First-principles data

| crystal | case | theory | remark | activation barrier relative to the adsorbed reactant [eV] |
|---|---|---|---|---|
| reaction Ru(CH3NC(CH3)NCH2)(Me-amd)(CO)2* → Ru(Me-amd)(CO)2* + CH3NC(CH3)NCH2* on Ru(10-11) | Me-amd: N,N'-dimethylacetamidinate | optB88-vdW//rev-vdW-DF2 | the same calculation in rev-vdW-DF2 missed its lab check; the top lies below the separated reactants or products | -0.04 |
| the reaction CH2CCH* → CHCCH* + H* on Mo(110) | - | rev-vdW-DF2 | this method missed its lab check | 0.69 |